Computed values

Pd on Ga's site in wurtzite GaN in P63mc (charge 0, spin 3/2, about C3v symmetry, nucleus: N with 4 Ga at 1.94 to 1.95 Å, 4.92 Å from the atom with the most spin, mean of 3 alike) was studied in HSE06, where its principal component of A(¹⁴N) with the smallest absolute value equals 0.64 MHz, its nitrogen-14 hyperfine interaction tensor eigenvalue with the middle absolute value equals 0.64 MHz, its ¹⁴N HFC tensor principal value of greatest magnitude equals 1.46 MHz and its core contribution to A_iso(¹⁴N) equals -0.22 MHz. The reaction BH3(g) → BH2* + H* (dissociative adsorption) at two bonded surface atoms (bare C and bare C) on otherwise H-passivated C(110) diamond surface (1.07 nm² simulation cell) was studied in transition-state theory on rev-vdW-DF2//r2SCAN+rVV10 (remark: r2SCAN+rVV10 missed its lab check on barriers), where its log k (base 10, s⁻¹) referenced to the adsorbed state, T = 700 °C equals 12.2, its log k (base 10, s⁻¹) referenced to the adsorbed state, T = 900 °C equals 12.3 and its log k (base 10, s⁻¹) referenced to the adsorbed state, T = 1100 °C equals 12.3. Within r2SCAN+rVV10//rev-vdW-DF2, the reaction Al(N(CH3)2)2(Me-amd)* → Al(N(CH3)2)(Me-amd)* + N(CH3)2* on Al/Cu-terminated η2-CuAl(001) (axes b < c < a) (Me-amd: N,N'-dimethylacetamidinate) (remark: the same calculation in rev-vdW-DF2 missed its lab check; the barrier may be too low, as DFT didn't follow the whole path) is found to have an activation energy (E_a) relative to the adsorbed reactant state of 1.00 eV and a saddle-point energy with respect to the gaseous reactant of -2.36 eV. Within PBEsol on rescaled r2SCAN geometries, an unsupported nanowire of diameter 0.64 nm with its axis along [110], made of AlSc in Pm3̄m, No. 221 (8-atom Al₄Sc₄ repeat unit) is found to have a largest local magnetic moment on any atom of 0.16 μB, a minimum local magnetic moment (negative if antiparallel to the largest) of 0.00 μB and a sum of local magnetic moments per 8-atom cell of 0.54 μB. Within optB88-vdW//rev-vdW-DF2, the surface reaction SiH₃SiH₂(a) → SiH₃(a) + SiH₂(a) on Si-terminated Mo₃Si(110) with Cl preadsorbed at 4.4 atoms nm⁻² (periodic surface cell of 1.35 square nanometres) (remark: not checked against measurements; the layer rearranges into a higher form than its reference, and a lower one may exist; an adsorbate has partly split; an adsorbed state may be short-lived) is found to have a ΔE_rxn (species adsorbed separately) of -0.46 eV. the reaction H2O* → OH* + H* on Rh(211) precovered with 1.7 (Cp) per nm² (1.78 nm² cell) was studied in harmonic transition-state theory on RPBE//rev-vdW-DF2 (remark: the search may have missed a lower arrangement of the layer), where its log10 of the rate constant of the forward reaction in s⁻¹ at 200 °C equals 5.5, its log10 of the rate constant of the forward reaction in s⁻¹ at 300 °C equals 6.7, its log10 of the rate constant of the forward reaction in s⁻¹ at 400 °C equals 7.5 and its common logarithm of the rate constant of the back reaction in s⁻¹ per site, at 300 °C and unit coverages equals 2.6. The Ir_Zr defect in monoclinic O₂Zr (charge -2, spin 1/2, about C1 symmetry, nucleus: Zr with 7 O at 2.05 to 2.22 Å, 3.58 Å from the atom with the most spin) was studied in HSE06 (remark: this charge is never the stable one), where its net spin within the atom's Voronoi cell equals 0.002 electrons, its N_s↑ − N_s↓ in the atom's PAW sphere equals 0.001 electrons and its d contribution to the site's PAW-sphere spin magnetisation equals 0.001 electrons. monoclinic (P21/c) Hf0.5Zr0.5O2 with Tb on 6.25% of the cation sites and compensating vacancies on 1.56% of the O sites (stress-free, one quasi-random Hf15Zr15Tb2O63 cell) was studied in r2SCAN+rVV10, where its density equals 7.919 g/cm³ and its effective phonon frequency of the polar modes equals 343 1/cm. substitutional Cl on the O site in amorphous Ga-Zn-O (Ga:Zn = 5:1) (at an O site with original Ga–O bond lengths of 1.86, 1.86 and 1.95 Å, E_F at the CBM, referenced to ½Cl₂ and ½O₂) was studied in DD-PBE0 (remark: a learned potential made the glass; not checked against measurements; one site in one model; includes a lasting rearrangement of the glass), where its formation energy in charge state +1 equals 2.61 eV. Within r2SCAN, a Ga atom (bonded to 5 O; 3.78 Å from the defect) at interstitial H (charge -1; as a hydroxyl; nearest metals Ga at 2.4 Å, Ga at 2.5 Å, Ga at 2.7 Å, Ga at 2.7 Å and Ga at 2.8 Å) in amorphous Ga2O3 (remark: not checked against measurements; a learned potential made the glass; metals trap two of the electrons; without the cell's charged background, about 0.2 eV higher per unit of positive charge; with the core hole its sign may differ) is found to have a Ga 1s BE shift (initial state only) vs. mean Ga BE of the defect-free film of 0.04 eV and a ΔE_B(Ga 1s, initial state) with respect to the same site in the defect-free cell of -0.04 eV. Within HSE06, Mg on Hf's site next to Ta on Hf's site in HfZrO4 in Pc (polar orthorhombic phase, Hf and Zr in alternate (001) planes, charge -2, spin 1/2, about C1 symmetry, nucleus: Zr with 7 O at 2.04 to 2.27 Å, 3.41 Å from the atom with the most spin) (remark: not checked against measurements) is found to have a C_Q(⁹¹Zr) of -19.9 MHz and a nuclear quadrupole coupling asymmetry η of 0.67. Within LDA, anatase TiO2 with 1 La for Ti and 1 Sb for Ti in 16 formula units (lowest arrangement found, stress-free, space group Pm, the ideal anatase cell's axes a ≤ b) (remark: the same calculation in r2SCAN+rVV10 missed its lab check; functionals give different space groups; the cell is polar, so this may be a frozen ferroelectric's response) is found to have an a-axis soft-mode frequency of 265 1/cm, a b-axis soft-mode frequency of 24 1/cm, a soft-mode frequency along the c axis of 368 1/cm, a fractional soft-mode contribution to ε_ion along a of 0.30, a relative contribution of the soft mode to the lattice dielectric constant along b of 0.61 and a soft-mode dielectric strength normalised to the sum over all polar phonons (E ∥ c) of 0.19. Sn on Hf's site next to interstitial N in monoclinic HfO2 in P21/c (charge 0, spin 1/2, about C1 symmetry, nucleus: O with 4 Hf at 2.13 to 2.28 Å, 3.59 Å from the atom with the most spin) was studied in DD-PBE0 on HSE06 geometries, where its ¹⁷O Fermi contact term equals -4.39 MHz, its anisotropic part b of the ¹⁷O hyperfine interaction (A∥ = a_iso + 2b) equals -1.46 MHz, its quadrupolar coupling constant χ of oxygen-17 equals -1.09 MHz and its net spin within the atom's Voronoi cell equals 0.007 electrons. The Cr_Si defect in zircon-type O₄SiZr was studied in DD-RSH-CAM (remark: this method missed its lab check), where its most positive stable charge state equals 2 e and its q_min (lowest stable charge state) equals -2 e. Within HSE06 on r2SCAN geometries, niobium-doped R3m InGaZnO₄ with a dopant concentration of 1.4×10²¹ cm⁻³ (11.1% of the gallium sites) (crystal with separate Ga and Zn layers, neutral dopants in a periodic supercell, undoped r2SCAN lattice parameters, C_s site symmetry, without SOC) (remark: not checked against measurements; another form is close in energy, and other methods may prefer it; unreliable, as the coarse k-mesh may polarize the carriers falsely) is found to have an energy of the minority-spin valence band edge relative to the majority-spin edge of 0.009 eV and a minority-minus-majority spin splitting of the conduction band minimum (CBM) of 0.017 eV. The reaction Si-H + H2 → Si-H + H2 of one molecule with one Si-H bond in a-SiCN:H with 21 at.% H (modeled as Si₄₆N₃₂C₂₆H₂₈) (r(Si–H) = 1.47 Å, one bond selected for low E_TS, attacked Si CN = 1 (H) + 2 (N) + 1 (C), leaving H CN = 1 (Si)) was studied in PBE0-D3(BJ) on r2SCAN+rVV10 geometries (remark: the glass is a bond-switching model; this glass's gap and easiest reactions may be those of defects), where its computed band gap E_g at Γ of the pristine host (no molecule present) equals 4.65 eV, its computed Γ–Γ gap of the periodic cell at the reactant-complex geometry equals 4.63 eV and its computed HOMO–LUMO gap of the product cell at Γ equals 4.64 eV. the reaction of TaClF₄ with HCl to form TaCl₂F₃ and HF in the gas phase was studied in ωB97X-D3(BJ), where its Ta-Cl distance (new bond, first product) equals 2.27 Å, its Ta–Cl Mayer bond order in the first product (new bond) equals 1.20, its q_Hirshfeld(Ta) in product 1 equals 0.83 e, its H-F distance (new bond, second product) equals 0.93 Å and its Mayer bond order (MBO) of the newly formed H–F bond in the second product equals 0.97. Within r2SCAN, P substituting for Si at the coincidence interface of C54 TiSi2(001) with bcc Ta(110) (substituting on the most compressed Si site, one solute atom per 1.18 nm², matched at 6:15 surface cells, rotated by 10.7°, Ta strained by 1.6% and 0.2%, with a the shortest axis and c the longest) (remark: not checked against measurements; an idealized interface, with no sites tried inside the Ta) is found to have a solute binding energy relative to a substitutional site in bulk TiSi₂, negative if bound of -0.12 eV. aqueous silicon–hydrogen bond oxidation in the Si(SiH₃)₃–H cluster model of Si with H₂O₂ as the oxidizer (etchant 1 mol/L, concerted oxidation, no added explicit water molecules) was studied in ωB97M-V/C-PCM//B3LYP-D4 (remark: this method missed its lab check; a closed shell was kept, though an open one is lower; probably too high, as this functional overestimates saddles with a long O-O bond), where its Gibbs energy of the transition state relative to the separated reactants (Si-O forms, H-O forms, Si-H breaks, O-O breaks and H transfer, 25 °C) equals 189.7 kJ mol⁻¹. Within HSE06, the Ga_Sn defect in rutile O₂Sn (total magnetization (μB): 1 for q = 0, 0 for q = -1) (remark: from an extrapolated curve; such values missed their lab check) is found to have a lattice relaxation energy in charge state 0, starting from the relaxed structure of charge state -1 of 1.08 eV and a S_HR in charge state 0, from the geometry of charge state -1 of 33. Within r2SCAN+rVV10, the ligand transfer F* + Ga(CH3)3 → CH3* + GaF(CH3)2, which hands CH3 to a top Zr atom (originally bonded to 6 F) on β-ZrF4(-111) (1.80 nm² cell) (remark: not checked against measurements) is found to have an energy of the most strongly bound state found relative to the separated reactants of -0.89 eV and a reaction energy from the most strongly bound state found to the separated products of 1.99 eV. Within transition-state theory on r2SCAN+rVV10 with PBEsol's prefactor, a single Ag adatom at a close-packed step of Ta(110) (remark: this method missed its lab check on barriers; the slab's magnetism may be an artefact) is found to have a hop frequency per pathway along the bottom of the step at 25 °C of 8.5e+06 s⁻¹, a hop frequency per pathway along the bottom of the step at 100 °C of 9.8e+07 s⁻¹, a hop frequency per pathway along the bottom of the step at 250 °C of 1.6e+09 s⁻¹ and a hop frequency per pathway along the bottom of the step at 400 °C of 7.5e+09 s⁻¹. Cleavage through a sheet of interstitial He in the (0001) plane of Co in P63/mmc (4.78 He per nm² or 1 per 4 primitive cells of the plane, neutral cell, cut between atomic planes 1.98 Å apart) was studied in PBEsol, where its energy per unit area to pull the two half-crystals rigidly apart by 2.2 Å equals 3.270 J/m2 and its decohesion energy for complete rigid separation equals 3.546 J/m2. An O atom (bonded to 1 In and 3 Zn; to 1 In and 2 Zn without the defect; 2.41 Å from the defect) at interstitial H (charge -1; as H on metal; nearest metals Zn at 1.7 Å, In at 1.9 Å, Zn at 2.2 Å, In at 2.5 Å and Zn at 2.9 Å) in amorphous In-Zn mixed oxide with a molar In-to-Zn ratio of 1:3 was studied in r2SCAN (remark: such values missed their lab check; a learned potential made the glass; usually not the lowest form at this charge), where its oxygen-17 quadrupolar coupling C_Q equals 1.89 MHz and its asymmetry parameter of the nuclear quadrupole interaction equals 0.55. Within r2SCAN+rVV10, one H2 molecule in a-LaAlO₃ (lowest-energy solute site in one amorphous cell, centred 2.34 Å from the nearest atom of the solute-free host, minimum solute–host separation r(H–O) = 2.10 Å) (remark: not checked against measurements; a learned potential made the glass) is found to have an energy of solution from the gas phase (negative if energetically favourable) of -0.01 eV and a ΔZPE of dissolution of 0.14 eV. An In atom (bonded to 5 O; 3.45 Å from the defect) at interstitial H (charge -1; as H on metal; nearest metals In at 1.8 Å, Ga at 2.3 Å, Ga at 2.5 Å, In at 3.0 Å and In at 3.1 Å) in amorphous In-Ga mixed oxide with a molar In-to-Ga ratio of 1:2 was studied in HSE06 on r2SCAN geometries (remark: such values missed their lab check, which had only other elements; a learned potential made the glass; usually not the lowest form at this charge), where its ¹¹⁵In quadrupole coupling C_Q (eQV_zz/h) equals 345 MHz. The band of the Pt-O stretch of O bonded to Pt and Ru (mixed with the symmetric Pt-O stretch of O bonded to three Pt; 2 modes per cell) at the reacting site after the step RuO4 → RuO3* + O* on adsorbate-free Pt(111) (slab model with a cell area of 1.1 nm²) was studied in rev-vdW-DF2 (remark: the product may have lower forms), where its average bond length for the stretching mode equals 2.050 Å. Within r2SCAN, the C_Al–Mg_Al center in alpha-Al₂O₃ (lowest-energy configuration for each charge state) (remark: not checked against measurements) is found to have a minimum principal component of the elastic dipole tensor for q = 0 (positive = expansive) of 4.3 eV, a median of the three elastic dipole tensor eigenvalues for the defect with charge 0 (positive when the crystal tends to expand) of 6.1 eV and a P_1 in the 0 charge state (elastic dipole principal values ordered P_1 ≥ P_2 ≥ P_3, positive for dilatation of the crystal) of 14.2 eV. The band of the Zn-O stretch of O bonded to Mo and Zn (mixed with the Zn-O stretch of O bonded to Mo and three Zn; one mode per cell) at the reacting site after the step MoO2Cl2 → MoO2Cl* + Cl* on bare wz-ZnO(101̄0) (slab model with a cell area of 1.3 nm²) was studied in PBEsol (remark: the product may have lower forms), where its average bond length for the stretching mode equals 1.987 Å. a short-circuited TiN(111)/Hf₀.₅Zr₀.₅O₂(001)/TiN(111) capacitor with a polar Pca2_1 film and Ti-terminated electrodes (8 cation planes thick, ordered alloy, rock-salt TiN strained to fit the film, abrupt single-domain model, polarization counted from cubic fluorite, polarized from bottom to top, with one added O atom in the top electrode, one per 79 Å², neutral cell, planes counted from the interface that the polarization points away from) was studied in r2SCAN+rVV10 (remark: not checked against measurements; an electrode reconstructed; the defect may be spread over several sites; the film became distorted at an interface), where its Fermi-level density of states of cation layer 1 equals 0.23 per eV per cation, its Fermi-level density of states of cation layer 2 equals 0.014 per eV per cation, its Fermi-level density of states of cation layer 3 equals 0.0020 per eV per cation, its Fermi-level density of states of cation layer 4 equals 0.00033 per eV per cation, its Fermi-level density of states of cation layer 5 equals 0.0011 per eV per cation and its Fermi-level density of states of cation layer 6 equals 0.015 per eV per cation. Within r2SCAN+rVV10//rev-vdW-DF2, atomic H adsorbed on Al-terminated θ-CuAl2(001) precovered with 2.2 dmap per nm² (1.83 nm² cell, dmap: 1-dimethylamino-2-propoxide) (remark: the same calculation in rev-vdW-DF2 missed its lab check on clean surfaces; the surface itself rearranges; the clean surface's cell may differ in width) is found to have an adsorption energy penalty vs. the clean surface (positive = weaker binding) of -0.23 eV. The etch step (*Ge)GeBr3 + Cl2(g) → *GeCl + GeBr3Cl(g) (Cl2 breaking the last Ge-Ge back bond; once the site has reacted with 2 Br2) on Br-terminated Ge(100)-(2×1) (one Br per dimer atom) (lateral cell size: 1.28 nm²) was studied in RPBE//r2SCAN+rVV10 (remark: not checked against measurements; includes the strain of a crowded layer; may include the relief of strain in an etched pit), where its reaction energy from separated reactants to separated products equals -4.78 eV.